With HISS + transition-state theory with r2SCAN prefactors, we obtain for hydrogen interstitial (H_i) in amorphous Ga-Zn oxide with Ga:Zn = 5:1 (174-atom sample no. 5) (remark: a learned potential made the glass; the activation energy is too high, to judge by measurements) a log10 of the defect diffusivity in cm²/s, charge +1, 100 °C of -17.3, a log10 of the defect diffusivity in cm²/s, charge +1, 200 °C of -14.1, a log10 of the defect diffusivity in cm²/s, charge +1, 300 °C of -12.0 and a log10 of the defect diffusivity in cm²/s, charge +1, 400 °C of -10.5.

Calculations on vacant O site in amorphous In–Ga oxide (In:Ga = 2:1) (180-atom sample no. 2) with HSE06 + transition-state theory with r2SCAN prefactors (remark: a learned potential made the glass; not checked against measurements; the highest saddle's energy is only estimated) yield a log10 of the defect diffusivity in cm²/s, charge +2, 100 °C of -18.2, a log10 of the defect diffusivity in cm²/s, charge +2, 200 °C of -14.6, a log10 of the defect diffusivity in cm²/s, charge +2, 300 °C of -12.3 and a log10 of the defect diffusivity in cm²/s, charge +2, 400 °C of -10.6.